rev-vdW-DF2 run on (101) surface of α-cristobalite SiO2 with 4.9 Q³ silanols/nm², band of the antisymmetric C-H stretch of CH3 bonded to C (2 modes per cell) at the reacting site after the step O-SiMe3* + ZnEt2 → O-ZnEt* + SiMe3Et (earlier: SiMe3(NMe2) binds at O-H and loses NMe2 as HNMe2), 1.6 nm² cell (remark: such values missed their lab check in r2SCAN+rVV10; the product may have lower forms) finished: harmonic freq. (intensity-weighted avg.) = 2994 cm^-1